Q: What does r2SCAN meta-GGA give for AgLi3O2 (Iba2, #45)?
A: The average volume per atom is 11 Å³/atom.